Calculations on MgZn$_2$Se$_2$Te (Cm) with r2SCAN0 yield a calculated VBM–CBM gap of 3.38 eV. Calculations on gamma-indium monoselenide (R3m) (-1% strain applied along the [1$\bar{1}$00] axis) with DFT-LDA yield a calculated VBM–CBM gap of 0.31 eV. In experiments on unstrained InSe (rhombohedral, R3m), the band gap is 1.32 eV (indirect).